DFT results

At the r2SCAN+rVV10 level, t-phase HfO2 (space group P42/nmc) with 3.12 cation% Sr and 3.12 cation% Mo (stress-free, one quasi-random Hf30SrMoO64 cell) (remark: this method missed its lab check; the tetragonal cell is distorted, and is tetragonal only on average; the cell is held, and may deform if free; linear only in small fields) shows an average low-frequency dielectric constant at constant strain of 43.8, a smallest eigenvalue of the static εr tensor at zero strain change of 19.3, an intermediate principal static dielectric constant at constant strain of 44.4 and a maximum principal static dielectric constant, strain-clamped of 67.9. According to DFT-LDA, polar Pca2₁ Hf0.5Zr0.5O2 with cation-site fractions of 6.25% Sr and 12.5% Nb (stress-free, one quasi-random Hf13Zr13Nb4Sr2O64 cell) has an average low-frequency dielectric constant at constant strain of 26.8, a low-frequency dielectric constant along [100], the long axis, at constant strain of 22.2, a static relative permittivity εr along the b axis at constant strain of 30.4 and a static dielectric constant along the polar c axis at fixed strain of 27.7. At the DFT-LDA level, BaZrO3 (perovskite, 8 f.u. cell, 1 La in place of Ba, 1 N in place of O) (lowest arrangement found, stress-free, space group P1, pseudocubic axes a ≤ b ≤ c, single domain at 0 K and fixed strain) (remark: the same calculation in r2SCAN+rVV10 missed its lab check; a very soft mode makes the permittivity uncertain along one axis; functionals disagree on whether it's polar; the cell is polar, so this may be a frozen ferroelectric's response) shows an average static dielectric constant of 60.5, a static dielectric constant ε0 in the a direction of 67.5, a static permittivity in the b direction of 70.8 and a total (ionic + electronic) dielectric constant in the c direction of 43.4. At the r²SCAN level, t-phase ZrO2 (space group P42/nmc) with 6.25 cation% Mg and 12.5 cation% Ta (stress-free, one quasi-random Zr26Ta4Mg2O64 cell) (remark: the same calculation in r2SCAN+rVV10 missed its lab check; the tetragonal cell is distorted, and is tetragonal only on average) shows an average low-frequency dielectric constant at constant strain of 57.7, a smallest eigenvalue of the static εr tensor at zero strain change of 19.5, an intermediate principal static dielectric constant at constant strain of 62.8 and a maximum principal static dielectric constant, strain-clamped of 90.7.